Computed values

PET-MAD-S 1.6 (machine-learned potential) predicts that the point defect Vac(N) (q = 0) (next to 3 Hf and 3 Ti) in HfTi₂CN₂ in P3m1, No. 156 (+2.4% biaxial (0001) strain, 24-atom supercell, elemental reference states) has a formation energy E_f of 3.43 eV.
PBE+D3+SOC predicts that Cd₃Na in Fm3̄m, No. 225 has a volume per atom of 22.5 Å^3/atom.
DFT-PBE gives calcium hydride chloride (CaHCl) in P6₃/mmc, No. 194 an a-axis lattice constant of 3.845 Å, a lattice parameter c of 8.155 Å, a density ρ of 2.434 g/cm³, an average distance from each atom to its closest neighbor of 2.485 Å and a smallest interatomic separation of 2.220 Å. Measurements on CaHCl (PbClF type, P4/nmm) find a density of 2.45 g/cm³ (298 K).
DFT-PBEsol predicts that the point defect Vac(Hf) (q = 0) in ordered Hf₀.₅Ti₁.₅CN in Pmm2, No. 25 (supercell of 32 atoms) has a density of electronic states g(E) within roughly 0.4 eV on either side of the Fermi level of 0.218 states/eV per atom.
PBE+D3(BJ) gives ZrHf₂Se₆ in C2/m, No. 12 a volume per atom of 24.3 Å^3/atom.
DFT-PBEsol predicts that the point defect Vac(Cu) (q = 0) in CuPd₃ in I4/mmm, No. 139 (32-atom simulation cell, Cu-rich chemical potentials) has a formation energy E_f of 1.60 eV.
DFT-PBEsol predicts that VTiNbTaO₈ in Cm, No. 8 has a calculated band gap of 0.00 eV.
PBEsol+D3(BJ) gives the (110) surface of orthorhombic tridymite (SiO2) in C2221 (4.4 Å film) an IP of 8.41 eV. Experiment gives SiO2 (amorphous) an ionisation energy of 9.4 eV.
DFT-PBEsol gives ε-FeSi-type nickel monosilicide a formation energy of -0.50 eV atom⁻¹. Experiment gives NiSi (Pnma) a formation enthalpy of -89.6 kJ/mol (298 K).
DFT-PBE predicts that the (112̄0) facet of ordered In₀.₅Ga₀.₅As₀.₅Sb₀.₅ in R3m, No. 160 (8.6-Å-thick slab) has an IP of 4.71 eV.
DFT-r2SCAN predicts that the (001) surface of ZrTi4N5 in I4/m (8.6 Å film) has a workfunction of 2.48 eV.
DFT-HSE06 predicts that ordered PbSnS₁.₅Se₀.₅ in P1, No. 1 has a calculated width of the largest electronic gap close to EF of 0.250 eV and a calculated occupied-unoccupied gap of 0.250 eV.
DFT (LDA) predicts that the point defect Hᵢ (q = 0) in Nb₂CN in Pmm2, No. 25 (32-atom cell, chemical potentials of the pure elements) (remark: doubtful: it includes the strain energy of another functional's geometry) has a formation energy E_f of -0.43 eV.
PET-OMAD-S (machine-learned potential) predicts that Na3AsS2Se2 in P21 has an incompressibility of 24 GPa.
DFT-PBEsol gives the point defect Vac(In) (q = 0) in 3R-copper indium oxide (28-atom cell, chemical potentials of the pure elements) a formation energy E_f of 5.57 eV.
rSCAN gives AlB2-type hafnium diboride a density of electronic states g(E) within roughly 0.4 eV on either side of the Fermi level of 0.090 states/eV per atom.
vdW-DF-C09 gives the point defect Sb(P) in zinc-blende gallium monophosphide in F4̄3m, No. 216 (1/27 substitution) (remark: doubtful: it includes the strain energy of another functional's geometry) an energy of substitution of 1.04 eV.
DFT-PBE predicts that the (010) facet of In₂SbBi in P2₁/m, No. 11 (9.7-Å-thick slab) (remark: doubtful: it includes the strain energy of another functional's geometry) has a surface energy σ of 0.37 J m⁻².
r2SCAN+rVV10 gives a neutral O vacancy in TiO2 in Fd-3m (24-atom cell, O-rich) a formation energy E_f of 6.32 eV.
DFT-PBE gives the point defect Vac(Ca) (q = 0) in CaNa₂OF₂ in P4/mmm, No. 123 (supercell of 24 atoms) (remark: doubtful: the moment doesn't fit the electron count, so bands are partly filled on this k-mesh) a total spin moment ms of the cell of 1.333 μB and a maximum local spin moment of 0.535 μB.
PET-OMat-S (machine-learned potential) gives the point defect Vac(S) (q = 0) (site 2 of 2) in Cd₃S₂Se in P31m, No. 157 (36-atom cell, chemical potentials of the pure elements) a formation energy E_f of 2.48 eV.
PET-OMAD-S (machine-learned potential) gives Cl substituting for S in CuS2 in Pa-3 (1 in 16) an energy of substitution of 0.51 eV.
RPBE predicts that the (112̄0) facet of ferroelectric lithium metatantalate (7.7-Å-thick slab) has an IP of 6.81 eV.
DFT-PBE predicts that the (101̄0) facet of ordered Mg₀.₅Zn₀.₅O in R3̄m, No. 166 (4.4-Å-thick slab) has an IP of 4.17 eV.
PBE+D3(BJ) gives the point defect Liᵢ (q = 0) in MgSrSe₂ in R3̄m, No. 166 (-1.5% biaxial strain in the (0001) plane (cubic {111}), 28-atom supercell, referenced to the pure elements) (remark: doubtful: it includes the strain energy of another functional's geometry) a formation energy E_f of 0.67 eV.
SevenNet-0 (machine-learned potential) predicts that the (100) surface of HfO2 in P42/nmc (7.1 Å film) has a surface energy σ of 0.97 J m⁻².
DFT-PBEsol gives the (110) facet of NiCo₂Fe₃ in P4/mmm, No. 123 (8.1-Å-thick slab) a workfunction of 4.68 eV.
PBE+D3 gives In substituting for Sn in BaSnF6 in R-3 (1 in 4) (remark: doubtful: it includes the strain energy of another functional's geometry) an energy of substitution of 3.90 eV.
DFT-r2SCAN predicts that the point defect Ga(Sn) (site 2 of 2) in tin(IV) oxide (SnO₂) in Cmmm, No. 65 (biaxial ε∥ = -2.4% on (110), doping level 1/8) (remark: doubtful) has a total spin moment ms of the cell of 0.185 μB and a maximum local spin moment of 0.063 μB.
PBE+D3(BJ) gives TaInS₂Se₂ in Pm, No. 6 an a-axis lattice constant of 5.830 Å, a b-axis length of 3.606 Å and a lattice parameter c of 6.678 Å.
DFT-PBEsol predicts that a (100)-oriented slab of indium monoantimonide (InSb) (thickness: approx. 14 Å) has a density of electronic states g(E) within roughly 0.2 eV on either side of the Fermi level of 0.479 states/eV per atom.
DFT-PBE gives the (100) facet of NiCoSi₂ in Pmn2₁, No. 31 (9.5-Å-thick slab) a density of electronic states g(E) within roughly 0.2 eV on either side of the Fermi level of 0.435 states/eV per atom.